Computed values

Q: What does r2SCAN+U shifted to the HSE06 gap give for ZnNiFe$_{4}$O$_{8}$ in R3m, no. 160?
A: The α$_{dir}$(589 nm) is 0.00 per μm and the ideal solar conversion efficiency of a 0.5 micron thick PV cell without phonon-assisted absorption is 4.2 %.

Q: What does r2SCAN+rVV10 shifted to the HSE06 gap give for Cd$_{3}$MnSe$_{4}$ in P-43m, no. 215?
A: The α$_{dir}$(589 nm) is 3.7 per μm and the ideal solar conversion efficiency of a 0.5 micron thick PV cell without phonon-assisted absorption is 24.3 %.